Computed values

V-Co compound V7Co (space group I4/mmm), (100) face, 4.1 Å film by r2SCAN meta-GGA -> work function Φ 4.66 eV
C15 NbCr2, Ru on the Cr site, 1 in 16 by PET-OMat-S (machine-learned potential) -> substitution energy E_sub -0.02 eV
ordered HfS1.5Se0.5 (space group Pm), ultrathin sheet, 4 layers by r2SCAN+D3(BJ) -> theoretical VBM–CBM gap 1.17 eV
HfZrAs2S2(100) surface (space group Imm2), 3.6 Å film by optB88-vdW (remark: doubtful: the gap is so narrow that the bands may be crossed or inverted) -> theoretical direct band gap 0.041 eV
yttrium platinum silicide Y2Pt6Si (space group R-3m) by PET-MAD-S 1.6 (machine-learned potential) -> ΔHf -1.15 eV per atom
Mg-Nb-Pd compound Mg2NbPd3 (space group P4/mmm), (110) face, 8.2 Å film by r2SCAN+D3(BJ)-ATM -> E_surf 1.77 J/m2
Au-Sn-Bi compound Au6Sn2Bi (space group C2/c) by r2SCAN meta-GGA -> density of states within about 0.4 eV of the Fermi energy 0.361 states/eV per atom
3R-WS2 (space group R3m), ultrathin sheet, 3 layers by HSEsol -> theoretical direct band gap 2.195 eV; vs experiment: bulk WS2 (3R, R3m): smallest direct gap = 2.06 eV (77 K, A exciton transition energy, exciton binding not added)
hafnium titanium vanadium nitride Hf2Ti2VN5 (space group R-3m), neutral Hf-on-vanadium antisite defect, 40-atom cell by r2SCAN+SOC -> density of states within about 0.4 eV of the Fermi energy 0.418 states/eV per atom
gold silver germanide Au5Ag4Ge (space group P4/mmm), (110) face, 8.2 Å film by r2SCAN meta-GGA -> work function Φ 4.61 eV
tantalum tungsten silicide TaWSi4 (space group C2/m), Sb on the Si site (next to 5 Si, 4 Ta and 1 W), 1 in 24 by rev-vdW-DF2 -> density of states within about 0.4 eV of the Fermi energy 0.242 states/eV per atom
zirconium iron germanide ZrFe6Ge6 (space group P6/mmm), neutral Fe-on-Ge antisite defect (site 2 of 3), 39-atom cell by GGA-PBEsol (remark: not the ground state) -> average nearest-neighbor outward relaxation at the defect site 0.037 angstrom, largest displacement magnitude among host-lattice atoms 0.109 angstrom
CuSiP2 (space group I-42d) by MS1 -> density of states within about 0.4 eV of the Fermi energy 0.496 states/eV per atom
vanadium tungsten silicide VW4Si3 (space group I4/mcm) by GGA-PBEsol -> bulk elastic modulus 274 GPa
Ni-Zn-Ga compound NiZnGa (space group P4_2/mmc), neutral Ni-site vacancy, 24-atom cell, from the pure elements by MACE-MPA-0 (machine-learned potential) -> formation enthalpy 1.34 eV
Fe-Pt-Ni compound Fe2PtNi (space group I4/mmm), Al on the Fe site, 1 in 16 by GGA-PBEsol (remark: doubtful) -> net magnetic moment of the simulation cell (spin only) 46.93 μB